Relaxed structures from a DFT study of Ru(CH3)Cl(CO)3 adsorbed on Al/Ru-terminated RuAl(110)

They can include metastable forms and reference structures, such as a clean host or a free molecule. Learned potentials proposed many of the starting structures, and made any amorphous part.

A slab (Al32C4ClH3O3Ru33), relaxed in rev-vdW-DF2 with the first 32 atoms held:
76
Lattice="10.3674 0 0 -3.4558 9.7744 0 0 0 25" pbc="T T F"
Ru 0.864 1.222 6
Al 3.456 1.222 6
Ru 6.048 1.222 6
Al 8.639 1.222 6
Al 0 3.665 6
Ru 2.592 3.665 6
Al 5.184 3.665 6
Ru 7.776 3.665 6
Ru -0.864 6.109 6
Al 1.728 6.109 6
Ru 4.32 6.109 6
Al 6.912 6.109 6
Al -1.728 8.553 6
Ru 0.864 8.553 6
Al 3.456 8.553 6
Ru 6.048 8.553 6
Al 0 0 8.116
Ru 2.592 0 8.116
Al 5.184 0 8.116
Ru 7.776 0 8.116
Ru -0.864 2.444 8.116
Al 1.728 2.444 8.116
Ru 4.32 2.444 8.116
Al 6.912 2.444 8.116
Al -1.728 4.887 8.116
Ru 0.864 4.887 8.116
Al 3.456 4.887 8.116
Ru 6.048 4.887 8.116
Ru -2.592 7.331 8.116
Al 0 7.331 8.116
Ru 2.592 7.331 8.116
Al 5.184 7.331 8.116
Ru 0.879 1.216 10.223
Al 3.461 1.207 10.243
Ru 6.046 1.228 10.207
Al 8.636 1.213 10.176
Al 0.017 3.655 10.248
Ru 2.583 3.656 10.215
Al 5.185 3.675 10.246
Ru 7.765 3.663 10.191
Ru -0.867 6.104 10.212
Al 1.753 6.105 10.229
Ru 4.331 6.111 10.209
Al 6.894 6.121 10.233
Al 3.455 8.548 10.229
Al -1.732 8.558 10.231
Ru 0.869 8.556 10.184
Ru 6.057 8.551 10.216
Al 8.613 4.843 12.173
Al 0.049 7.338 12.178
Al 10.325 0.016 12.307
Ru 7.771 0.087 12.282
Al 1.781 2.402 12.316
Ru 4.344 2.408 12.303
Al 6.901 2.499 12.339
Al 3.518 4.829 12.281
Al 5.121 7.417 12.31
Al 1.737 9.733 12.337
Ru -0.842 2.465 12.406
Ru 6.065 4.967 12.421
Ru 2.581 7.261 12.386
Ru -0.885 9.716 12.412
Ru 0.894 4.865 12.515
Ru 7.713 7.377 12.514
C -0.315 3.803 13.785
C 7.437 5.85 13.945
C -1.261 8.145 13.917
Ru -0.977 6.188 14.255
Cl 1.616 6.312 14.489
O 6.522 5.334 14.598
O -1.1 9.182 14.577
O -0.572 4.06 14.964
C -1.435 6.66 16.265
H -2.332 7.28 16.363
H -0.558 7.191 16.661
H -1.572 5.686 16.752

A slab (Al32C4ClH3O3Ru33), relaxed in rev-vdW-DF2 with the first 32 atoms held:
76
Lattice="10.3674 0 0 -3.4558 9.7744 0 0 0 25" pbc="T T F"
Ru 0.864 1.222 6
Al 3.456 1.222 6
Ru 6.048 1.222 6
Al 8.639 1.222 6
Al 0 3.665 6
Ru 2.592 3.665 6
Al 5.184 3.665 6
Ru 7.776 3.665 6
Ru -0.864 6.109 6
Al 1.728 6.109 6
Ru 4.32 6.109 6
Al 6.912 6.109 6
Al -1.728 8.553 6
Ru 0.864 8.553 6
Al 3.456 8.553 6
Ru 6.048 8.553 6
Al 0 0 8.116
Ru 2.592 0 8.116
Al 5.184 0 8.116
Ru 7.776 0 8.116
Ru -0.864 2.444 8.116
Al 1.728 2.444 8.116
Ru 4.32 2.444 8.116
Al 6.912 2.444 8.116
Al -1.728 4.887 8.116
Ru 0.864 4.887 8.116
Al 3.456 4.887 8.116
Ru 6.048 4.887 8.116
Ru -2.592 7.331 8.116
Al 0 7.331 8.116
Ru 2.592 7.331 8.116
Al 5.184 7.331 8.116
Ru 0.865 1.209 10.224
Al 3.451 1.239 10.217
Ru 6.057 1.233 10.186
Al 8.629 1.227 10.237
Al 0.012 3.667 10.222
Ru 2.596 3.664 10.207
Al 5.186 3.664 10.239
Ru 7.784 3.67 10.206
Ru -0.859 6.099 10.198
Al 1.741 6.092 10.246
Ru 4.316 6.12 10.211
Al 6.907 6.108 10.174
Al -1.748 8.544 10.222
Al 3.456 8.539 10.248
Ru 0.865 8.55 10.219
Ru 6.034 8.572 10.228
Al 5.214 0.059 12.168
Al -0.007 7.281 12.201
Al 10.317 0.047 12.322
Al 1.669 2.482 12.302
Al 6.892 2.457 12.32
Ru 9.485 2.473 12.294
Al 3.559 4.87 12.278
Ru 6.137 4.936 12.285
Al 5.203 7.308 12.312
Ru 4.271 2.419 12.405
Al -1.666 4.903 12.351
Ru 0.934 4.914 12.41
Ru -2.57 7.366 12.411
Ru 4.292 9.744 12.411
Ru 2.572 0.03 12.473
Ru 2.621 7.336 12.549
C -1.502 8.293 13.793
C 3.866 0.787 13.973
C 2.904 8.87 13.962
Ru 0.93 8.659 14.266
Cl 1.587 6.055 14.469
O 3.982 1.873 14.553
O 3.888 9.344 14.553
O -1.223 8.228 14.987
C 1.394 9.014 16.296
H 5.479 0.128 16.415
H 1.912 8.122 16.677
H 0.425 9.141 16.795
